compound  system  functional  remark  result
a-Al2O3 slab with 7.2 surface OH per nm²  reaction MoO2Br2 → MoO2Br* + Br*, 1.11 nm² cell  r²SCAN+rVV10  this method missed its lab check on barriers; one patch of a glass that a learned potential made; other bonds change too; the slab has a lower form  saddle-point energy relative to the isolated reactants -0.48 eV
porous OSG (SiCOH) with CH3/Si = 2/3 (Si27C18O45H54 cell)  reaction Si-CH3 + HF → Si-F + CH4 of one molecule with one Si-CH3 bond, lowest found in a search over such bonds  PBE0-D3(BJ) on r²SCAN+rVV10 geometries  barely checked against measurements; the glass is a bond-switching model; probably about 0.2 eV too low, to judge by coupled cluster on molecules  ETS (vs. free gas + empty glass) 1.46 eV
bare platinum(111)  reaction Hf(NMe2)4 → Hf(NMe2)3* + NMe2* (Hf(NMe2)4 = tetrakis(dimethylamido)hafnium) at a full inhibitor layer of acetylacetone (enol) (bound by Hacac → C5H7O2* + ½ H2; 2.4 per nm²), 1.67 nm² cell  r²SCAN+rVV10  not checked against measurements; from a constrained structure, not a true saddle; other bonds change too; the inhibitors move aside, over an unknown barrier  saddle-point energy relative to the isolated reactants 0.51 eV; transition-state energy relative to the adsorbed state 1.38 eV; transition-state energy difference between the inhibited and uninhibited surfaces (inhibited − uninhibited, each at its best site) 3.89 eV
Cu2O(100) surface bearing 5.6 bridging OH groups per nm², representing the native oxide of copper  reaction [C6H6N]* + HfCl4 → Cl* + [C6H6N]HfCl3 at a full inhibitor layer of aniline (bound by aniline + OH* → C6H6N* + H2O; 4.2 per nm²), less one molecule per cell,, 1.43 nm² cell  HSE06-D3(BJ)//r²SCAN+rVV10  not checked against measurements; a surface atom is drawn up, over an unknown barrier; from a constrained structure, not a true saddle; the products lie above the transition state  saddle-point energy relative to the isolated reactants -0.53 eV